{"formula": "IrRh₂W", "sg": "Ama2, no. 40", "xc": "r2SCAN", "ε_1 at 633 nm": 21, "optical dielectric constant (imaginary part, 633 nm)": 42}
{"formula": "Al₃PdCa₂", "sg": "P6₃/mmc, no. 194", "xc": "r2SCAN", "palladium 4d occupation number per atom": 9.4, "occupied Pd 4d band center relative to the Fermi level [eV]": -3.45, "aluminum 3p occupation number per atom": 2.7, "occupied Al 3p band center relative to the Fermi level [eV]": -2.58}
{"formula": "ZnNi₄Y₂P₃", "sg": "P4̄m2, no. 115", "xc": "r2SCAN", "CIE 1976 lightness": 71, "color coordinate a*": 3, "b* coordinate in CIELAB colour space": 0.00, "chroma in the CIE L*a*b* colour space": 3}
{"formula": "Os₂Y₂Ge₂B", "sg": "C2/m, no. 12", "xc": "r2SCAN", "ε_1 at 633 nm": 9.2, "optical dielectric constant (imaginary part, 633 nm)": 12}
{"formula": "PdCs₂F₆", "sg": "Fm3̄m, no. 225", "xc": "r2SCAN", "V_zz at the Cs nucleus [×10²¹ V/m²]": 0.00, "V_zz at the Pd nucleus [×10²¹ V/m²]": 0.00, "V_zz at the F nucleus [×10²¹ V/m²]": 21.2, "EFG asymmetry (F)": 0.00}
{"formula": "Os₄Y₃Ge₁₃", "sg": "Pm3̄n, no. 223", "xc": "r2SCAN", "elastic constant C11 [GPa]": 238, "elastic constant C12 [GPa]": 72.5, "elastic constant C44 [GPa]": 67.1}
{"formula": "In₂Au₂Pd₂ZrHf", "sg": "P4̄m2, no. 115", "xc": "r2SCAN", "NN Hf–Pd separation [Å]": 2.85, "NN Pd–In separation [Å]": 2.85, "NN Au–In separation [Å]": 2.87, "NN Hf–Au separation [Å]": 2.87, "NN Zr–Au separation [Å]": 2.90}
{"formula": "GaRh₅B₂", "sg": "Immm, no. 71", "xc": "r2SCAN", "ΔE_f [eV/atom]": -0.4}
{"formula": "CuS₂Cl₆", "sg": "P1̄, no. 2", "xc": "HSE06", "calculated smallest direct band-gap energy E_g,dir [eV]": 2.15}
{"formula": "Pt₃Rh₃Ta₂", "sg": "Pmmm, no. 47", "xc": "r2SCAN", "ε_1 at 633 nm": 26, "optical dielectric constant (imaginary part, 633 nm)": 34}
{"formula": "Ga₄Ca₃Ge₄", "sg": "C2/m, no. 12", "xc": "r2SCAN", "interband imaginary permittivity ε″ at 3 eV": 22, "interband imaginary permittivity ε″ at 5 eV": 7.8}
{"formula": "Ti₂Mg₂CaO₇", "sg": "Imm2, no. 44", "xc": "r2SCAN", "effective mass of electrons [m₀]": 2.30}